Computed values

- Y15HfO24 (C2): DFT-r2SCAN magnetisation 0.020 T, spin polarisation at Fermi level 100 %
- Ba3AuZn (P21/m): DFT-r2SCAN (remark: metallic, and in good metals electrons carry most of the heat) bulk over shear modulus 2.03, longitudinal sound speed 2.18 km/s, transverse sound speed 1.19 km/s, mean sound speed 1.33 km/s, Debye temperature 113 K, minimum lattice thermal conductivity 0.21 W/(m K)
- Nd2ReC2 (Pnma, #62): DFT-r2SCAN formation energy -0.40 eV per atom
- BaNd2S4 (Pnma, #62): r²SCAN+rVV10 formation energy -2.45 eV per atom